Computed values

AgCu4Ba (space group Cmmm), compare: mixture | LDA against the same mixture relaxed again | LDA energy relative to the mixture of competing phases 82 meV per atom
Hf2Lu2N (space group P-3m1), compare: mixture | LDA against the same mixture relaxed again | LDA energy relative to the mixture of competing phases 91 meV per atom
Al2Ni10Y5 (space group Imm2), compare: mixture | LDA against the same mixture relaxed again | LDA energy relative to the mixture of competing phases 62 meV per atom
Cs11Sb3O13 (space group P1), compare: mixture | LDA against the same mixture relaxed again | LDA energy relative to the mixture of competing phases 42 meV per atom